{"formula": "TS1 for aqueous acid hydrolysis of the Si-N bond in the silicon nitride cluster Si(NH2)3-NH2 with H3O⁺", "case": "4 further explicit waters, etchant at 1 mol/L, associative path; at this point: Si-O forms", "xc": "B3LYP-D4/C-PCM", "Si–N(leaving group) distance [angstrom]": 1.702, "imaginary frequency magnitude [cm^-1]": 66, "forming Si–O bond distance [angstrom]": 2.601, "angle between the incoming and leaving groups at the reaction center [degrees]": 82}
{"formula": "third intermediate in the aqueous cleavage of the Si-N bond of SiCl(OH)2-NHSiH3 (a cluster model of nitride with leftover Cl) by HO2⁻ (keeping its O-O bond)", "case": "3 further explicit waters, etchant at 1 mol/L, associative path; at this point: adduct", "xc": "B3LYP-D4/C-PCM", "Si–N(leaving group) distance [angstrom]": 1.949}